First-principles data

crystal & symmetry & system & theory & remark & result \\
\hline
CuV6O15 & P-1 & - & r2SCAN & - & formation energy -2.38 eV per atom \\
Cu$_2$AlBS$_4$ & I-4, #82 & missing boron atom (v$_\text{B}$) & r²SCAN with HSE06 band edges & further charges may be stable & unpaired electrons (charge 0) 1; unpaired electrons (charge -1) 2; unpaired electrons (charge -2) 1; unpaired electrons (charge -3) 0.00 \\
rocksalt YSe & - & neutral missing selenium atom (v$_\text{Se}$), at the Se-rich extreme & r2SCAN & - & formation energy 4.19 eV \\
cubic DyCu4Au & F-43m, No. 216 & (111) surface, terminated by Au over Cu and, on the other side, terminated by 3 Cu over Dy & r2SCAN & - & mean surface energy 1.53 J/m²; mean tensile surface stress averaged over directions 0.8 N/m \\
orthorhombic CaGe$_2$O$_5$(100) slab & - & outermost layer 2 O, subsurface Ca & r2SCAN & - & filled surface states above valence top 0.38 eV; tensile surface stress averaged over directions 0.0 N/m \\
K3NaTh2O6 & C2/c & Ho on Na's site, in the growth that favours it most & r²SCAN with HSE06 band edges & further charges may be stable & formation energy with Fermi level at valence band top (charge +2) -5.30 eV; formation energy with Fermi level at valence band top (charge +1) -0.95 eV \\
Ba$_2$LaTaO$_6$(11-1) slab & C2/m, #12 & outermost layer O, subsurface LaTaO$_2$, from the bulk band edges & HSE06 & - & ionization potential 5.90 eV \\
sinoite (Si$_2$N$_2$O) & - & nitrogen–boron defect pair (N$_\text{O}$–B$_\text{Si}$) & r2SCAN & - & binding energy (positive if they attract) (B_Si(+1) + N_O(+1) → B_Si–N_O(+2)) 1.09 eV; binding energy (positive if they attract) (B_Si(0) + N_O(+1) → B_Si–N_O(+1)) 1.17 eV; binding energy (positive if they attract) (B_Si(0) + N_O(0) → B_Si–N_O(0)) 0.98 eV; binding energy (positive if they attract) (B_Si(-1) + N_O(0) → B_Si–N_O(-1)) 0.31 eV; binding energy (positive if they attract) (B_Si(-1) + N_O(-1) → B_Si–N_O(-2)) -1.25 eV \\
beta-Si3N4 & P63/m & P on Si's site & r2SCAN & - & metastable transition level above valence band (+1/0) 4.01 eV; metastable transition level above valence band (0/-1) 2.67 eV; metastable transition level above valence band (-1/-2) 4.54 eV \\
HfZrO$_4$ & Pc, #7 & yttrium–magnesium defect pair (Y$_\text{Hf}$–Mg$_\text{Hf}$), compositionally ordered alloy & HSE06 & Mg_Hf–Y_Hf can rearrange into a lower defect; the host may rearrange around Mg_Hf(+1); a lower state of Mg_Hf(+1) may be missing & binding energy (positive if they attract) (Mg_Hf(+1) + Y_Hf(-1) → Mg_Hf–Y_Hf(0)) 1.02 eV \\
Ru2FeSn & Fm-3m & (111) surface, ending in Sn over Ru & r2SCAN & - & work function 4.78 eV \\
BaTi$_2$F$_{10}$ & C2/c, #15 & titanium-site tantalum (Ta$_\text{Ti}$) & HSE06 & further charges may be stable & transition level above valence band (+1/0) 5.39 eV; transition level below conduction band (+1/0) 0.81 eV \\
AgNTe$_2$(001) slab & Cmmm, #65 & outermost layer Te, subsurface Ag & r²SCAN+rVV10 & - & work function 5.13 eV \\
FeB-type MnB & Pnma, #62 & neutral missing boron atom (v$_\text{B}$), at the B-rich extreme & r2SCAN & - & unrelaxed formation energy 2.40 eV; change of net moment 2 μB \\
Pb$_2$ZrTiO$_6$ & R3m, #160 & titanium-site nickel (Ni$_\text{Ti}$) & r²SCAN with HSE06 band edges & - & unpaired electrons (charge +2) 0.00; unpaired electrons (charge 0) 0.00; unpaired electrons (charge -1) 1; unpaired electrons (charge -2) 2; unpaired electrons (charge -4) 0.00 \\
BaAg$_2$GeSe$_4$ & I222, #23 & interstitial hydrogen atom (H$_\text{i}$) & HSE06 & further charges may be stable & transition level above valence band (+1/-1) 0.13 eV; transition level below conduction band (+1/-1) 0.80 eV \\
TiFeP & Pnma & dilute Ta solute & r2SCAN & it replaces Ti; with a chemical potential of -2.06 eV for the replaced atom & heat of solution from its element -1.18 eV \\
ScNiCuSi$_2$(001) slab & I-4m2, #119 & outermost layer Si, subsurface NiCu & r2SCAN & - & work function 4.57 eV \\
ZrTiN$_2$(001) slab & P4/mmm, #123 & outermost layer ZrN, subsurface TiN & r2SCAN & - & work function 2.00 eV \\
InGaZnO$_4$ & P2/m, #10 & fluorine–nitrogen defect pair (F$_\text{i}$–N$_\text{O}$), compositionally ordered alloy & HSE06 & N_O–F_i can rearrange into a lower defect; F_i can rearrange into a lower defect & binding energy (positive if they attract) (N_O(0) + F_i(-1) → N_O–F_i(-1)) -0.05 eV; binding energy (positive if they attract) (N_O(-1) + F_i(-1) → N_O–F_i(-2)) -0.43 eV \\
BiIn2GaS6 & P21/m & (001) surface, ending in S over S and Bi, from the bulk band edges & HSE06 & - & electron affinity 3.92 eV \\
β-ReCl$_4$(001) slab & P2/c, #13 & outermost layer Cl, subsurface Cl and Cl, from the bulk band edges & r²SCAN+rVV10 & - & electron affinity 5.54 eV \\
ScAlTeO6 & P-31c & Sb on Te's site & r²SCAN with HSE06 band edges & further charges may be stable & unpaired electrons (charge 0) 1; unpaired electrons (charge -1) 0.00 \\
hexagonal PdTe & - & palladium–tellurium anti-site defect pair, charge: 0 & r2SCAN & - & energy to exchange two nearby atoms 2.77 eV \\